DFT results

MgZr4O9 (space group No. 12) / DFT (r2SCAN) / ρ_calc 5.36 g/cm3 / energy above the convex hull of competing phases 64 meV atom⁻¹ / cohesive energy 7.14 eV atom⁻¹
In2AlAs3 (space group I-4m2) / DFT (r2SCAN) / ρ_calc 5.04 g/cm3 / energy above the convex hull of competing phases 15 meV atom⁻¹ / cohesive energy 3.29 eV atom⁻¹
Zr2SbP (space group No. 194) / DFT (r2SCAN) / ρ_calc 6.53 g/cm3 / energy above the convex hull of competing phases -103 meV atom⁻¹ / cohesive energy 5.61 eV atom⁻¹ / density of states at the Fermi energy 0.25 per eV per atom
CsCl-type RuGa / DFT (r2SCAN) / ρ_calc 10.52 g/cm3 / energy above the convex hull of competing phases 7 meV atom⁻¹ / cohesive energy 4.88 eV atom⁻¹ / density of states at the Fermi energy 0.88 per eV per atom
KH2PO3S (space group No. 8) / DFT (r2SCAN) / ρ_calc 2.20 g/cm3 / energy above the convex hull of competing phases -17 meV atom⁻¹ / cohesive energy 4.18 eV atom⁻¹
Fe3CoGa (space group No. 166) / r2SCAN+rVV10 / ρ_calc 8.42 g/cm3 / energy above the convex hull of competing phases 39 meV atom⁻¹ / cohesive energy 4.70 eV atom⁻¹ / density of states at the Fermi energy 0.60 per eV per atom
RaMn2As2 (space group No. 139) / DFT (r2SCAN) / ρ_calc 6.62 g/cm3 / energy above the convex hull of competing phases -194 meV atom⁻¹ / cohesive energy 3.68 eV atom⁻¹
Th8C7 (space group No. 225) / DFT (r2SCAN) / ρ_calc 10.53 g/cm3 / cohesive energy 7.11 eV atom⁻¹ / density of states at the Fermi energy 0.675 per eV per atom
TbRh2Ge2 (space group I4/mmm) / DFT (r2SCAN) / ρ_calc 9.73 g/cm3 / energy above the convex hull of competing phases -42 meV atom⁻¹ / density of states at the Fermi energy 0.49 per eV per atom
Rh (space group Fm-3m) / DFT (r2SCAN) / ρ_calc 12.46 g/cm3 / energy above the convex hull of competing phases 0 meV atom⁻¹ / cohesive energy 5.44 eV atom⁻¹ / density of states at the Fermi energy 1.24 per eV per atom [experiment: density = 12.4 g/cm³ (fcc, 298 K), cohesive energy = 138 kcal/mol (heat of atomization)]
BiSc4Te3 (space group No. 139) / r2SCAN+rVV10 / ρ_calc 6.27 g/cm3 / energy above the convex hull of competing phases 56 meV atom⁻¹ / cohesive energy 4.55 eV atom⁻¹ / density of states at the Fermi energy 0.62 per eV per atom
NiRhAs (space group No. 129) / DFT (r2SCAN) / ρ_calc 9.27 g/cm3 / energy above the convex hull of competing phases 160 meV atom⁻¹ / cohesive energy 4.57 eV atom⁻¹ / density of states at the Fermi energy 0.22 per eV per atom [experiment: density = 10.19 g/cm³ (zaccariniite, Cu2Sb type, calculated from X-ray cell)]
In5SnSb3Te (space group No. 1) / r2SCAN+rVV10 / ρ_calc 5.60 g/cm3 / energy above the convex hull of competing phases 10 meV atom⁻¹ / cohesive energy 2.96 eV atom⁻¹
Ru3Pt (space group No. 187) / DFT (r2SCAN) / ρ_calc 14.81 g/cm3 / energy above the convex hull of competing phases 22 meV atom⁻¹ / cohesive energy 6.14 eV atom⁻¹ / density of states at the Fermi energy 0.76 per eV per atom
rhombohedral lanthanum ferrite / r2SCAN+U / ρ_calc 6.63 g/cm3 / energy above the convex hull of competing phases 6 meV atom⁻¹ [experiment: LaFeO3 (orthorhombic perovskite, Pbnm setting, Pnma): density = 6.656 g/cm³ (X-ray density)]
Sm2CoGa8 (space group No. 123) / DFT (r2SCAN) / ρ_calc 7.58 g/cm3 / energy above the convex hull of competing phases 42 meV atom⁻¹ / density of states at the Fermi energy 0.35 per eV per atom